First-principles data

- rhombohedral Co6V7 (#166): MEAM (force field) polycrystalline shear modulus in the Voigt-Reuss-Hill approximation 69.52 GPa, isotropic Young's modulus in the Voigt–Reuss–Hill (VRH) scheme 183.3 GPa, c11 295.7 GPa, c12 148.1 GPa, c13 100.0 GPa, c33 244.1 GPa
- monoclinic Cu3NiLa3 (#12): PET-OMat-S (machine-learned potential) polycrystalline shear modulus in the Voigt-Reuss-Hill approximation 14.53 GPa, isotropic Young's modulus in the Voigt–Reuss–Hill (VRH) scheme 40.05 GPa, Hill-averaged Poisson ratio 0.378, polycrystalline longitudinal sound velocity 3.275 km/s, transverse elastic wave velocity in the polycrystal 1.449 km/s, elastic-constant Debye temperature TD 171.6 K